Computed values

compound  case  method  remark  result
Ge(100)-(2×1), with one OH and one H on each dimer, and every OH on the same side of the row  band of the O-H stretch of weakly hydrogen-bonded OH bonded to Ge (one mode per cell) at the reacting site after the step O-H* + HfCl4 → O-HfCl3* + HCl, 1.3 nm² cell  DFT (PBEsol)  the product may have lower forms  mean internuclear distance r of the bonds taking part in the stretch 0.988 angstrom
β-Si3N4(0001) with NH2 and NH coverages of 6.0 and 6.0 nm⁻²  band of the symmetric N-H stretch of weakly hydrogen-bonded NH2 bonded to Si (one mode per cell) at the reacting site after the step N-HfCl3* + N2H4 → N-HfCl2(NHNH2)* + HCl (earlier: HfCl4 binds at N-H and loses Cl as HCl), supercell cross-section 1.5 nm²  r²SCAN+rVV10  the product may have lower forms  mean internuclear distance r of the bonds taking part in the stretch 1.010 angstrom; Cartesian harmonic force constant k coupling the two atoms along their bond 42.0 eV/Å²; hydrogen-bond H···acceptor distance (Cl or N acceptor) 2.44 angstrom